Formula, System, Theory, Remark, "Average ICOHP per intact Ge–Ge back bond before the surface is modified, for a lifted surface Ge that goes on to bind 2 added N [eV]", Average ICOHP per intact back bond to Ge on the modified surface (raised surface Ge coordinated by 2 added N) [eV]
"N-adsorbed Ge(100) (θ = 12.5 N/nm², clean starting surface: p(2×2), buckled dimers)", 1.28 nm² surface cell, r²SCAN+rVV10, "a rebuilt layer, which a real surface needn't reach; from a provisional projection", -4.55, -3.54